The (001) surface of Ba2Ca(BO3)2 (space group C2/m) (ending in Ba over 2 O) was studied in r²SCAN, where its outward shift δz of outer Ba atoms with respect to mid-slab equals -0.14 angstrom. Within r²SCAN+U+rVV10, ZnCr2F12 (space group P-1) is found to have a net moment μ_net of the free-standing layer of 2 μB per formula unit, a layer thickness between outermost atomic planes of 7.06 angstrom, a layer-to-layer distance in the crystal of 7.97 angstrom and a d_min (interlayer, atom to atom) of 2.72 angstrom.